Compound	Case	Functional	Remark	Si 2p binding energy shift relative to the average inside the Si layer [eV]
SiO2 on Si(001)	Si atom (bonded to 4 O at 1.59 to 1.63 Å; 1.6 Å into the amorphous SiO2 from the interface) in a stack	r2SCAN ΔSCF on HSE06 geometries	atoms' shifts narrowly missed their lab check; one small model of the interface; the frozen core made Si's shifts 12% too large in test molecules; includes this model's interface dipole	3.80